Simulation summary

r²SCAN on HSE06 geometries run on baddeleyite-type hafnium(IV) oxide, (Ba_{Hf}–Cuᵢ) defect complex, charge +1, spin 1, about C1 symmetry, nucleus: O with 1 Cu at 1.90 Å, 2 Hf at 2.02 to 2.14 Å and 1 Ba at 2.44 Å, 1.9 Å from the atom with the most spin finished: ¹⁷O NQCC = -4.54 MHz, net unpaired spin inside the atomic Voronoi polyhedron = 0.100 electrons
r²SCAN on HSE06 geometries run on baddeleyite (zirconium(IV) oxide), Pt_{Zr}, charge +2, spin 1, about C1 symmetry, nucleus: O with 1 Pt at 1.96 Å and 2 Zr at 2.36 to 2.42 Å, with the most spin (remark: a lower, rearranged state exists) finished: ¹⁷O NQCC = 9.77 MHz, net unpaired spin inside the atomic Voronoi polyhedron = 0.592 electrons
r²SCAN on HSE06 geometries run on α-Al2O3 [R-3c], C on Al's site next to Zn on Al's site, charge +3, spin 3/2, about C3 symmetry, nucleus: O with 3 Al at 1.86 to 1.94 Å, with the most spin, mean of 3 alike (remark: a state with opposed spins is lower; the ground state is unsure) finished: ¹⁷O NQCC = -11.8 MHz, net unpaired spin inside the atomic Voronoi polyhedron = 0.709 electrons
PBEsol on HSE06 geometries run on hafnium zirconate [Pc], (W_{Hf}–Oᵢ) defect complex, polar orthorhombic phase, Hf and Zr in alternate (001) planes, charge -1, spin 1/2, about C1 symmetry, nucleus: O with 1 W at 2.10 Å, 2 Zr at 2.22 to 2.38 Å and 1 Hf at 2.31 Å, 2.1 Å from the atom with the most spin (remark: the sign means little, as η is near 1) finished: ¹⁷O NQCC = 1.43 MHz